According to PBE, CsCaCl3 [Cmmm] (under -1.5% of biaxial strain in the (110) plane (on the ordered crystal's own axes)) has a computed widest band gap in the vicinity of the Fermi level of 5.378 eV and a computed HOMO-LUMO gap of 5.378 eV.

At the PBEsol level, O substituting for N (next to 1 In, 3 Sc and 2 Y) in YSc2InN4 [P2/m] (6.25% O) shows a computed widest band gap in the vicinity of the Fermi level of 0.857 eV and a computed HOMO-LUMO gap of 0.000 eV.

At the PBE level, a hafnium substitutional on yttrium (Hf_Y) in yttrium digermanate [C2/m] (1 in every 6 substituted) shows a computed widest band gap in the vicinity of the Fermi level of 3.842 eV and a computed HOMO-LUMO gap of 0.000 eV.

According to HSE06, a neutral platinum antisite on the selenium site (Pt_Se) (site 2 of 2) in Pt4TeS3Se4 [P3] (supercell of 36 atoms) has a computed widest band gap in the vicinity of the Fermi level of 0.626 eV and a computed HOMO-LUMO gap of 0.626 eV.